Computed values

monoclinic HfO2, F_{i}, total magnetization (μB): 2 for q = +1, 1 for q = 0, metastable minimum for q = +1 / DD-r2SCAN (remark: the same atoms are lower as another defect; such values missed their lab check) / vertical optical emission energy, conduction band to defect, charge +1 before capture 4.44 eV